Simulation summary

crystal & symmetry & functional & EFG tensor eigenvalue V$_{zz}$ for Bi [×10²¹ V/m²] & EFG asymmetry parameter η at the Bi site & magnitude of the Bi quadrupole coupling constant [MHz] & highest NQR transition frequency for Bi [MHz] & EFG tensor eigenvalue V$_{zz}$ for Ac [×10²¹ V/m²] & EFG asymmetry parameter η at the Ac site \\
\hline
AcBiO$_{8}$Pa$_{2}$ & Pmmm & DFT (r2SCAN) & 3.36 & 0.26 & 34.3 & 5.69 & -28.5 & 0.04 \\